First-principles data

Within DFT-r2SCAN, dilute-limit F incorporation in cubic tantalum(III) nitride is found to have a change of volume by one atom of F on N's site of 7.6 Å³.